Simulation summary

Compound; Symmetry; Case; Functional; Remark; γ_surf [J m⁻²]; measured
hcp Co; P63/mmc; (0001) surface, 6.0 Å film; DFT (r2SCAN); -; 2.3; Co (β (HCP), P63/mmc): mean surface energy = 2.1 J/m²
tetragonal FeLiP(100); P4/nmm, no. 129; 5.5-Å-thick slab; DFT-PBEsol; doubtful; 1.9; -
rhombohedral AlScMgO4(11-20); R3m, no. 160; 4.9-Å-thick slab; revPBE; doubtful: it includes the strain energy of another functional's geometry; 1.3; -
CdZn2S2Se; Imm2; (100) surface, 4.0 Å film; PBE+D4; doubtful: it includes the strain energy of another functional's geometry; 0.5; -
orthorhombic NiCoFe2(001); Cmcm, no. 63; 8.1-Å-thick slab; EAM (force field); -; 1.7; -
monoclinic CuAgF4(001); P2_1/c, no. 14; 5.3-Å-thick slab; DFT (LDA); -; 0.3; -
bct indium(001); -; 9.1-Å-thick slab; PET-OMat-S (machine-learned potential); -; 0.4; In (I4/mmm): mean surface energy = 0.63 J/m² (generally measured just below the melting point)
anti-NiAs-type niobium nitride(10-10); -; 10.3-Å-thick slab; PET-MAD-S 1.6 (machine-learned potential); -; 2.3; -
orthorhombic tin(001); Cmce, no. 64; 12.9-Å-thick slab; DFT-PBE; -; 0.3; Sn (I41/amd): mean surface energy = 0.68 J/m² (polycrystal)
orthorhombic WTaN2(010); Pmc2_1, no. 26; 17.5-Å-thick slab; PET-MAD-S 1.6 (machine-learned potential); -; 2.6; -
rhombohedral Al2CTe(11-20); R3m, no. 160; 9.0-Å-thick slab; DFT (LDA); doubtful: it includes the strain energy of another functional's geometry; 0.7; -
FeB-type TiSi; Pnma; (001) surface, 10.0 Å film; DFT (LDA); -; 2.9; -
zinc-blende AlAs; F-43m; (110) surface, 8.1 Å film; DFT (r2SCAN); doubtful: it includes the strain energy of another functional's geometry; 0.8; -
orthorhombic PbSi2Ge3(010); Imm2, no. 44; 12.2-Å-thick slab; AM05; doubtful: it includes the strain energy of another functional's geometry; 0.9; -
Hf3ZrN4; C2/m; (010) surface, 8.0 Å film; DFT (LDA); doubtful: it includes the strain energy of another functional's geometry; 3.4; -
rhombohedral ScInO3(11-20); R3c, no. 161; 5.5-Å-thick slab; MACE-MPA-0 (machine-learned potential); -; 1.3; -
orthorhombic ordered Hf0.4Zr0.6N(010); Immm, no. 71; 4.5-Å-thick slab; DFT-PBE; doubtful: it includes the strain energy of another functional's geometry; 1.4; -
rhombohedral NbScC2(11-20); R-3m, no. 166; 8.0-Å-thick slab; DFT-PBE; -; 2.9; -
orthorhombic FeMnP2(010); Pmn2_1, no. 31; 15.5-Å-thick slab; DFT-PBEsol; -; 3.0; -
PtNi4Al5; P4/mmm; (110) surface, 8.2 Å film; DFT-PBE; doubtful: it includes the strain energy of another functional's geometry; 1.6; -
monoclinic iridium ditelluride(100); C2/m, no. 12; 10.1-Å-thick slab; DFT (r2SCAN); doubtful: it includes the strain energy of another functional's geometry; 0.6; -
trigonal SnLi2N2(11-20); P-3m1, no. 164; 6.5-Å-thick slab; DFT-PBEsol; -; 1.5; -
MgCdSSe; P3m1; (11-20) surface, 4.2 Å film; PET-OMat-S (machine-learned potential); -; 0.3; -
rhombohedral ordered Hg0.5Zn0.5Se0.5Te0.25S0.25(11-20); R3m, no. 160; 6.4-Å-thick slab; DFT-PBE; -; 0.1; -